DFT results

compound	space group	system	functional	remark	result
cubic copper	Fm-3m	freestanding 3.92 nm thick membrane with (111) surface orientation, made, [10-1] transport, 19 ML slab, 300 K	PBEsol on rescaled r2SCAN geometries	not checked against measurements	ballistic conductance per width (Fermi level shifted by -0.2 eV) 58.1 G₀/nm; ballistic conductance per width (Fermi level shifted by -0.1 eV) 58.6 G₀/nm; ballistic conductance per width (Fermi level shifted by +0.1 eV) 59.4 G₀/nm; ballistic conductance per width (Fermi level shifted by +0.2 eV) 59.5 G₀/nm
cubic iridium	Fm-3m	freestanding 0.96 nm thick membrane with (100) surface orientation, made, [011] transport, 5 ML slab, 300 K	RPBE on rescaled r2SCAN geometries	not checked against measurements	ballistic conductance per width 20.8 G₀/nm; ballistic conductance per cross-sectional area 1.66 ×10¹⁵ S/m²; ratio to the bulk's ballistic conductance per area 0.834; ratio to the bulk's conductivity (at the same constant relaxation time) 0.706
W	Im-3m	free-standing 1.35 nm thick (110) film, 6 atomic layers, 300 K, current along [1-1-1]	r²SCAN	not checked against measurements	ballistic conductance per width 18.2 G₀/nm; ballistic conductance per cross-sectional area 1.05 ×10¹⁵ S/m²; ratio to the bulk's ballistic conductance per area 1.26; ratio to the bulk's conductivity (at the same constant relaxation time) 1.04
tetragonal copper dialuminide	I4/mcm	freestanding 0.99 nm thick membrane with (110) surface orientation, made, 9 atomic layers, Al termination on both faces, as-cut d_12 = 1.35 Å to the subsurface Al layer, ordered H overlayer on the top face, coverage 4.9 atoms nm⁻², T = 300 K, I ∥ [1-1-1]	r²SCAN	not checked against measurements	ballistic conductance per width (Fermi level shifted by -0.2 eV) 8.87 G₀/nm; ballistic conductance per width (Fermi level shifted by -0.1 eV) 8.94 G₀/nm; ballistic conductance per width (Fermi level shifted by +0.1 eV) 6.84 G₀/nm; ballistic conductance per width (Fermi level shifted by +0.2 eV) 5.86 G₀/nm
IrAl	Pm-3m	free-standing 1.06 nm thick (110) film, 5 atomic layers, 300 K, current along [001]	PBEsol on rescaled r2SCAN geometries	not checked against measurements	ballistic conductance per width 10.9 G₀/nm; ballistic conductance per cross-sectional area 0.802 ×10¹⁵ S/m²; ratio to the bulk's ballistic conductance per area 2.34; ratio to the bulk's conductivity (at the same constant relaxation time) 2.08
hexagonal elemental ruthenium	P6_3/mmc	freestanding 0.21 nm thick membrane with (0001) surface orientation, made, 1 ML, T = 300 K, I ∥ [11-20]	RPBE on rescaled r2SCAN geometries	not checked against measurements	ballistic conductance per width 9.00 G₀/nm; ballistic conductance per cross-sectional area 3.24 ×10¹⁵ S/m²; ratio to the bulk's ballistic conductance per area 2.26; ratio to the bulk's conductivity (at the same constant relaxation time) 2.71; share of the ballistic conductance in the majority spin channel 39 %
cubic titanium(III) nitride	Fm-3m	freestanding 3.06 nm thick membrane with (111) surface orientation, made, 25 atomic layers thick, Ti-terminated top and bottom, current in the [10-1] direction at 300 K	PBEsol on rescaled r2SCAN geometries	not checked against measurements	ballistic conductance per width 28.0 G₀/nm; ballistic conductance per cross-sectional area 0.715 ×10¹⁵ S/m²; ratio to the bulk's ballistic conductance per area 0.564; ratio to the bulk's conductivity (at the same constant relaxation time) 0.349; share of the ballistic conductance in the majority spin channel 48 %
cubic molybdenum	Im-3m	freestanding 3 nm thick membrane with (111) surface orientation, made, [1-21] transport, 33 ML slab, 300 K	r²SCAN	not checked against measurements	ballistic conductance per width (Fermi level shifted by -0.2 eV) 20.5 G₀/nm; ballistic conductance per width (Fermi level shifted by -0.1 eV) 19.0 G₀/nm; ballistic conductance per width (Fermi level shifted by +0.1 eV) 19.9 G₀/nm; ballistic conductance per width (Fermi level shifted by +0.2 eV) 20.8 G₀/nm